Calculated properties

rev-vdW-DF2 run on a-SiO2 surface at a coverage of 4.1 OH/nm², band of the O-C stretch of CH3 bonded to O (mixed with the Si-O stretch of O bonded to Hf and Si; the 3rd highest in wavenumber of 3 such; 2 modes per cell) at the reacting site before the step O-H* + O-Hf(OMe)3* → (O)2Hf(OMe)2* + MeOH (earlier: Hf(OMe)4 monomer binds at O-H and loses OMe as MeOH), in-plane cell area of 1.5 nm² (remark: such values missed their lab check in r2SCAN+rVV10; one small patch, and a learned potential made the glass) finished: mean harmonic wavenumber weighted by IR intensity = 1007 1/cm